First-principles data

Crystal  Space group  Case  Theory  Band gap by r2SCAN0 with 15% exact exchange [eV]
Br1 I3 Pb2  P2₁/m  share: 15  r2SCAN0 with 15% exact exchange  3.35